DFT results

Compound, Symmetry, Case, Functional, Gap between the layers (at 5.2% shear strain) [Å], Gap between the layers (at 5.7% shear strain) [Å], Gap between the layers (at 6.1% shear strain) [Å], Gap between the layers (at 7% shear strain) [Å]
MoS2, No. 194, "2H polytype, pure shear stress on the (0001) plane in the [1-100] direction", r2SCAN+rVV10, 3.159, 3.163, 3.174, 3.195